Compound & Space group & Method & Energy of formation [eV/atom] \\
\hline
WHf$_{2}$Si$_{2}$C$_{5}$ & R3m & PET-OMAD-S (machine-learned potential) & 0.10 \\
CH$_{3}$BrClF & Pnma & HSE06+D3(BJ) & -0.44 \\